* loss of one H atom from adsorbed CH$_{2}$CHCH$_{2}$ to the Rh(211) surface, leaving CH$_{2}$CHCH* and H*: r2SCAN+rVV10//rev-vdW-DF2 (remark: the same calculation in rev-vdW-DF2 missed its lab check; the slab's lower magnetic state isn't used) forward activation barrier from the adsorbed reactant 0.68 eV
* splitting of chemisorbed CH$_{2}$CH into adsorbed CH$_{2}$C and a hydrogen adatom on Si-terminated MoSi$_{2}$(112) with the tetragonal structure: optB88-vdW//rev-vdW-DF2 (remark: the same calculation in rev-vdW-DF2 missed its lab check; the surface itself rearranges) forward activation barrier from the adsorbed reactant 1.14 eV
* SiCl$_{2}$CH$_{2}$CHCH$_{2}$(a) → CH$_{2}$CHCH$_{2}$(a) + SiCl$_{2}$(a) at the Si-terminated CoSi$_{2}$(111) surface: optB88-vdW//rev-vdW-DF2 (remark: the same calculation in rev-vdW-DF2 missed its lab check) forward activation barrier from the adsorbed reactant 0.44 eV
* the reaction CH2C* → CH2* + C* on Si-terminated ZrSi2(021) (axes c < a < b): RPBE//rev-vdW-DF2 forward activation barrier from the adsorbed reactant 1.42 eV
* the reaction SiHF3* → SiF3* + H* on Si/Ti-terminated Ti5Si3(0001): rev-vdW-DF2 (remark: this method missed its lab check; the program warned about an electronic state; the barrier may be too low, as DFT didn't follow the whole path; it probably has a faster way to split) forward activation barrier from the adsorbed reactant 0.33 eV, transition-state energy referenced to the vapour-phase reactant -1.56 eV
* decomposition CH$_{3}$CH$_{2}$CH$_{3}$* → CH$_{3}$CHCH$_{3}$* + H* over Al-terminated γ-TiAl(110): optB88-vdW//rev-vdW-DF2 (remark: the same calculation in rev-vdW-DF2 missed its lab check) forward activation barrier from the adsorbed reactant 1.53 eV, transition-state energy referenced to the vapour-phase reactant 1.21 eV
* decomposition step of surface-bound cyclic C(CHCH)CHCHCHCHCH to cyclic C(CHC)CHCHCHCHCH plus adsorbed H on Ru(10$\bar{1}$1): RPBE//rev-vdW-DF2 forward activation barrier from the adsorbed reactant 0.47 eV
* MoO$_{2}$(NH$_{2}$)Cl$_{2}$* → MoO$_{2}$(NH$_{2}$)Cl* + Cl* on the Mo/N-terminated β-Mo$_{2}$N(001) surface: RPBE//rev-vdW-DF2 forward activation barrier from the adsorbed reactant 0.07 eV
* loss of one Cl atom from adsorbed BH$_{2}$Cl to the Co(0001) surface, leaving BH$_{2}$* and Cl*: optB88-vdW//rev-vdW-DF2 (remark: the same calculation in rev-vdW-DF2 missed its lab check) forward activation barrier from the adsorbed reactant 0.23 eV, transition-state energy referenced to the vapour-phase reactant -1.64 eV
* the reaction AlHI2* → AlHI* + I* on Al-terminated θ-CuAl2(001): r2SCAN+rVV10//rev-vdW-DF2 (remark: the same calculation in rev-vdW-DF2 missed its lab check) forward activation barrier from the adsorbed reactant 0.29 eV, transition-state energy referenced to the vapour-phase reactant -1.88 eV
* reaction dmap* → CH3N(CH3)CHCH(CH3)O* + H* on Si-terminated NiSi2(111), dmap: 1-dimethylamino-2-propoxide: rev-vdW-DF2 (remark: this method missed its lab check; the barrier may be too low, as DFT didn't follow the whole path) forward activation barrier from the adsorbed reactant 1.40 eV
* the reaction Al(dmap)I* → AlI* + dmap* on Al/Ni-terminated NiAl(110), dmap: 1-dimethylamino-2-propoxide: RPBE//rev-vdW-DF2 forward activation barrier from the adsorbed reactant 1.72 eV
* the reaction CCHCHCHO* → CCHCHCO* + H* on W(110): rev-vdW-DF2 (remark: this method missed its lab check) forward activation barrier from the adsorbed reactant 0.35 eV
* the reaction SiH2I2* → SiH2I* + I* on Si-terminated PtSi(011) (axes b < a < c): RPBE//rev-vdW-DF2 (remark: the reactant is unbound in this method, so this means little) forward activation barrier from the adsorbed reactant 0.14 eV
* Al(CH$_{3}$)$_{2}$Br* fragmentation step giving Al(CH$_{3}$)Br* + CH$_{3}$* on an Mo(111) slab: r2SCAN+rVV10//rev-vdW-DF2 (remark: the same calculation in rev-vdW-DF2 missed its lab check) forward activation barrier from the adsorbed reactant 0.50 eV, transition-state energy referenced to the vapour-phase reactant -3.36 eV
* loss of one H atom from adsorbed CH$_{3}$N(CH$_{3}$)CH$_{2}$C(CH$_{3}$)(O)O to the Cu(111) surface, leaving CH$_{3}$N(CH$_{2}$)CH$_{2}$C(CH$_{3}$)(O)O* and H*: optB88-vdW//rev-vdW-DF2 (remark: the same calculation in rev-vdW-DF2 missed its lab check) forward activation barrier from the adsorbed reactant 0.97 eV